DFT results

At the PBE+D3(BJ) level, 1T-SnSe2 in P-3m1 shows a Voigt–Reuss–Hill shear modulus of 19.59 GPa, an E_VRH of 49.38 GPa, a C11 of 102.8 GPa, a C12 of 28.37 GPa and a C13 of 17.96 GPa.
According to PET-OMat-S (machine-learned potential), ordered TaTiSi₁.₅Ge₀.₅ in #6 (remark: without LO-TO splitting) has a top zone-centre optical mode of 393 cm⁻¹.